r2SCAN ΔSCF on r2SCAN+rVV10 geometries predicts that a C atom (bonded to 3 F and C; C-F 1.35 Å, C-C 1.52 Å) of intact adsorbed hexafluoroacetylacetone (enol) on clean (0001) surface of ruthenium (coverage = 0.99/nm2) (remark: its lab check passed, but had no case like this) has a core-level C 1s binding energy (from the Fermi level, calibrated to one measured line) of 291.10 eV.
HSE06 ΔSCF on r2SCAN+rVV10 geometries gives a C atom (in C9H24HfN3; bonded to 2 H, N and C; one of 3 alike) of the adsorbed product of the step O-H* + Hf(NEtMe)4 → O-Hf(NEtMe)3* + HNEtMe on hydroxyl-terminated α-Al2O3(0001) at a bridging OH coverage of 15.3 nm⁻² (coverage = 0.73/nm2) (remark: its lab check passed, but had no case like this; the product may have lower forms) a core-level C 1s binding energy (from the vacuum level of the adsorbate-free surface, calibrated to one measured line) of 289.28 eV.